Formula, Space group, System, Functional, Remark, Result
4H-SiC, -, "(P(C)–N(i)) defect complex, lowest-energy structure taken separately for each charge", hybrid DFT (HSE06), the pair may not be bound; not checked against measurements, "relaxation volume for q = +2, EF at the VBM 18.0 Å3; ΔV_rel (q = +2, EF = EC) 18.7 Å3; change in formation energy per unit tensile biaxial strain in the (001) plane for charge state +2 with the Fermi level at the valence band maximum -741 meV/%; lowest slope of formation energy vs. tensile strain among defect orientations, uniaxial stress along [100], charge +2, Fermi level at the valence band maximum -353 meV/%; strain coefficient of the formation energy (tension positive) for uniaxial loading along [100] with free lateral relaxation, most positive over orientations, charge +2, Fermi level at EV -193 meV/%"
GeAsSe, "Pnna, #52", Si(i), hybrid DFT (HSE06), a lower state may be missing; the guest may have taken a host atom's site; this method missed its lab check on levels, "E_ZPL (electron capture, initial charge +1) 1.22 eV; Franck–Condon shift for electron capture at charge +1 0.19 eV; PL peak position for radiative electron capture by the +1 charge state 1.03 eV; emission linewidth at 300 K for electron capture by the +1 charge state 0.24 eV"
SrCu2Si2, "I4/mmm, #139", "single-crystalline, specularity parameter p = 0, average over crystal orientations", RPBE + a Boltzmann size-effect model, not checked against measurements; its bulk resistivity comes from a calculation that missed its lab check, resistivity of a 5 nm wide square wire at 295 K 36.5 μΩ·cm; resistivity of a 10 nm wide square wire at 295 K 23.6 μΩ·cm; resistivity of a 20 nm wide square wire at 295 K 17.0 μΩ·cm; resistivity of a 50 nm wide square wire at 295 K 13.1 μΩ·cm
the gas-phase reaction B(iPr)3 → BH(iPr)2 + propene, -, -, ωB97M(2)//PBE0-D3(BJ), not checked against measurements, ΔH_rxn at 298 K 121.5 kJ/mol
clean Ru(0001), -, "Cl atom (bonded to 3 Ru of the surface) of the adsorbed product of the step BCl3 → BCl2* + Cl*, coverage 0.99 × 10¹⁴ cm⁻²", RPBE ΔSCF on r2SCAN+rVV10 geometries, not checked against measurements; the product may have lower forms, "BE(Cl 2p3/2) + Φ(adsorbate-free surface) − BE(Cl 2p3/2, Cl bonded to B in BCl3 gas) -2.86 eV"
gas-phase dissociative ionization e⁻ + CoCl2(tmeda) → CoCl(tmeda) + Cl⁺ + 2 e⁻, -, tmeda: tetramethylethylenediamine, PBE0-D3(BJ)//ωB97X-D3(BJ), not checked against measurements, thermochemical threshold at 0 K 17.33 eV
β polymorph of Ga2O3 (C2/m) with 6.3×10²⁰ fluorine atoms per cm³ in place of 1.11% of its oxygen atoms, -, "periodic array of neutral dopants, site beside 3 Ga (1 of them tetrahedral), at the undoped r2SCAN lattice, site symmetry m", DFT (r2SCAN), "not checked against measurements; another form is close in energy, and other methods may prefer it", (EF − E_CBM)_SOC − (EF − E_CBM)_noSOC for the rigid-band pristine host with the same number of electrons 0.000 eV
reaction SiBr* → Br* + Si* on Si-terminated hexagonal MoSi2(10-11), -, -, harmonic transition-state theory on RPBE//rev-vdW-DF2, -, log10 k_fwd (s⁻¹) at 200 °C 5.7; log10 k_fwd (s⁻¹) at 300 °C 6.9; log10 k_fwd (s⁻¹) at 400 °C 7.7
amorphous In-Ga-Zn oxide (In:Ga:Zn = 1:3:6), -, "O atom (of a hydroxyl; neighbours Zn at 2.03 Å (which has 4 O), Zn at 2.11 Å (5 O), In at 2.28 Å (5 O); H at 1.002 Å; 1.0 Å from the defect) at interstitial H (charge +1; as a hydroxyl; nearest metals Zn at 2.4 Å, Zn at 2.5 Å, Zn at 2.7 Å, Ga at 2.9 Å and In at 2.9 Å)", HSE06 ΔSCF on r2SCAN geometries, "a learned potential made the glass; without the cell's charged background, about 0.2 eV higher per unit of positive charge", "O 1s chemical shift in binding energy, referenced to the average of all O sites in the defect-free film 1.40 eV"
"model of the native oxide film on cobalt, wurtzite CoO(0001) with bridging OH at a surface density of 5.7 nm⁻²", -, "acetic acid adsorbed, slab cell with a surface area of 1.40 nm²", HSE06-D3(BJ)//r2SCAN+rVV10, not checked against measurements, non-dissociative adsorption energy (negative if bound) -0.80 eV
clean Ru(0001) compared with amorphous HfO2 with an OH density of 6.7 nm⁻², -, "initial uptake of HfCl4 after the inhibitor 3-hexyne (100 Pa; a full layer wherever it stays), under 10 Pa of precursor", transition-state theory on r2SCAN+rVV10 (no better than guessing on published processes), "this method missed its lab check on sticking probabilities; first steps on ideal surfaces, not a film's selectivity; one patch of a glass that a learned potential made; the limits are for a further step that takes 1 s or no time; this approach missed its lab check on selectivity; uptake on HfO2 may be too high; uptake on Ru(0001) is rough", "lower limit of log_10[R_uptake(Ru(0001))/R_uptake(HfO2)] at 150 °C -20.5; lower limit of log_10[R_uptake(Ru(0001))/R_uptake(HfO2)] at 250 °C -19.8; lower limit of log_10[R_uptake(Ru(0001))/R_uptake(HfO2)] at 350 °C -19.4; upper bound of log_10(r_Ru(0001)/r_HfO2), r = uptake rate, at 150 °C -11.4; upper bound of log_10(r_Ru(0001)/r_HfO2), r = uptake rate, at 250 °C -10.1; upper bound of log_10(r_Ru(0001)/r_HfO2), r = uptake rate, at 350 °C -9.2"
α-PbO2-type TiO2 with 2 Pb for Ti and 2 O vacancies in 8 formula units, -, "most stable configuration found, fully relaxed cell", r2SCAN+rVV10, this method missed its lab check; the rutile cell is probably only metastable; the rutile cell is partly reconstructed; the α-PbO2-type cell is probably only metastable; the α-PbO2-type cell is partly reconstructed; these methods wrongly put other TiO2 phases below rutile; the α-PbO2-type cell's phonons weren't tested, total-energy difference (this phase minus rutile) -37.3 meV per formula unit
a-InGaZnO4 (cooling rate 3 K/ps), -, "Ga atom (bonded to 5 O at 1.89 to 1.99 Å), defect-free, melt-quenched sample 4", r2SCAN with semicore states, such values missed their lab check; a learned potential made the glass, ⁷¹Ga quadrupolar coupling constant C_Q 15.8 MHz
amorphous HfO2 surface bearing 6.7 OH groups per nm², -, "HfI4 adsorbed, slab cell with a surface area of 1.19 nm²", transition-state theory on r2SCAN+rVV10, not checked against measurements; one patch of a glass that a learned potential made, "Arrhenius activation energy of molecular desorption at 250 °C 2.81 eV; log10 of the desorption prefactor of the molecularly adsorbed species in s⁻¹ at 250 °C 18.2; lg(k_des/s⁻¹), molecular desorption, T = 150 °C -15.3; lg(k_des/s⁻¹), molecular desorption, T = 250 °C -8.9; lg(k_des/s⁻¹), molecular desorption, T = 350 °C -4.6; lg(k_des/s⁻¹), molecular desorption, T = 450 °C -1.4"
a-TiO2, -, one Ar atom, transition-state theory on r2SCAN+rVV10, "not checked against measurements; a learned potential made the glass; uncertain by an order of magnitude or more; a real film may be far more permeable; in some cells the gas only turns or shifts at the saddle, or the barrier is only a lower bound for its path, or a lower path may be missing, or what the saddle joins is unconfirmed, or the top is approximate, as no saddle converged", "log₁₀[P/(mol m⁻¹ s⁻¹ Pa⁻¹)] for the dilute gas at 25 °C, 5-cell median -82.2; log₁₀[P/(mol m⁻¹ s⁻¹ Pa⁻¹)] for the dilute gas at 200 °C, 5-cell median -57.0; log₁₀[P/(mol m⁻¹ s⁻¹ Pa⁻¹)] for the dilute gas at 400 °C, 5-cell median -44.3"
α-quartz SiO2, -, "(C(Si)–P(Si)) defect complex, charge 0, spin 1/2, about C1 symmetry, nucleus: C with 3 O at 1.35 to 1.37 Å, part of the defect and with the most spin", PBEsol on HSE06 geometries, this charge is never the stable one, ¹³C isotropic hyperfine parameter a_iso 429 MHz; dipolar ¹³C hyperfine coupling constant T (A∥ = a_iso + 2T) 65.0 MHz; atomic spin population (Voronoi partitioning) 0.614 electrons
Σ9 (110) twist grain boundary in bcc Nb, -, -, PBEsol + Landauer transport, the same calculation in r2SCAN missed its lab check, RA 0.671 fΩ m²; mean electron reflectivity 55.9 %; Landauer conductance per unit cross-sectional area 0.8325 ×10¹⁵ S/m²
"Al replacing Ga, plus added F, near the interface of an amorphous Al2O3 layer on amorphous InGaZnO4", -, "d_int = 2.2 Å (in a-InGaZnO4, from interface #1)", hybrid DFT (HSE06), one site in one model; includes a wider rearrangement of the stack; an unsure charge correction; not checked against measurements, "ΔE_pass relative to F2 molecules, EF at mid-gap of a-InGaZnO4 (negative = exothermic) -1.55 eV; ΔE_pass for HF → passivated defect + 1/2 H2, EF at midgap of a-InGaZnO4 (negative = exothermic) 1.35 eV"
"a 3-atom Pt cluster on bare cubic TaN(100), distorted", -, unreacted with the surface, DFT-PBEsol, "the same calculation in r2SCAN+rVV10 missed its lab check; a soft, vacancy-free slab, unlike the real crystal", energy of the heaped or upright form less the flat-lying form 0.89 eV
"H-covered Si0.75Ge0.25(001)-(2×1) under −1.0% epitaxial strain, commensurate with Si", -, "reaction H* + H* → H2(g) (recombinative desorption) at neighbouring atoms of two dimers in one row (Ge-H and Ge-H), lateral cell area of 2.36 nm²", RPBE//r2SCAN+rVV10, not checked against measurements; one random arrangement of the alloy, "ΔE to the non-interacting products (reaction energy) 1.40 eV; reaction energy, final state = products on the surface before desorption 1.42 eV; product desorption energy -0.01 eV"
"Si(111), with one H on each top Si atom, after replacing 5.2 H per nm² by I", -, "reaction H(surface) + HI(g) → I(surface) + H2(g), 1.15 nm² cell", r2SCAN+rVV10, this method missed its lab check on metals, "cumulative average reaction energy up to this coverage, starting from zero -0.85 eV; mean reaction energy between 2.6 nm⁻² and this coverage -0.69 eV"
gaseous Sn(CH2Ph)Cl3⁺, -, "doublet, cation of: (benzyl)trichlorotin", ωB97X-D3(BJ), -, zero-point vibrational energy (ZPVE) 3.335 eV
"Si–Ni pair (neutral atoms, isolated)", -, "lowest-lying state found, measured from the free-atom dissociation limit", scalar-relativistic CCSD(T), not checked against measurements, interaction potential at an internuclear distance of 0.2 Å 7483.6 eV; interaction potential at an internuclear distance of 0.25 Å 4747.9 eV; interaction potential at an internuclear distance of 0.3 Å 3096.4 eV; interaction potential at an internuclear distance of 0.35 Å 2097.8 eV; interaction potential at an internuclear distance of 0.4 Å 1462.9 eV; interaction potential at an internuclear distance of 0.45 Å 1047.3 eV
"Cr-doped layered hexagonal AlN (25% of cation sites, layers held flat)", -, "fully relaxed, single Al36Cr12N48 SQS", r2SCAN+rVV10, an electronic state is unsure, average effective coordination number of Al 4.8; average length of bonds to Al 1.952 Å; average effective coordination number of Cr 4.9; average length of bonds to Cr 2.012 Å; average effective coordination number of N 4.8; average length of bonds to N 1.966 Å